Simulation summary

Formula; Symmetry; Theory; Remark; Formation energy [eV/atom]
MgRuAs; P-62m; SCAN; doubtful: it includes the strain energy of another functional's geometry; -0.44
Nb2TiCN2; Amm2, no. 38; optB88-vdW; doubtful: it includes the strain energy of another functional's geometry; -1.02
Sn2CaS3; P-3m1, no. 164; HSE06; doubtful: it includes the strain energy of another functional's geometry; -0.95
La2AgGa3; P3m1; PET-OMAD-S (machine-learned potential); -; -0.60
SnMgCa; P4/nmm, no. 129; r2SCAN; -; -0.63
VZrSi2O7; C2, no. 5; HSE06; doubtful: it includes the strain energy of another functional's geometry; -3.01
SnCdPb2Te4; R-3m, no. 166; LDA; -; -0.31
AgIr2Sc3; Cmmm, no. 65; vdW-DF-cx; doubtful: it includes the strain energy of another functional's geometry; -0.79